PBEsol gives neutral V_Cu in CuSn2SeS3 in R-3m, no. 166 (28-atom cell, from the pure elements) a formation energy of 0.12 eV. PET-MAD-S 1.6 (machine-learned potential) predicts that neutral V_Ga (3-fold site) in La2Cu3Ga6 in P31m, no. 157 (33-atom cell, from the pure elements) has a formation energy of 1.74 eV.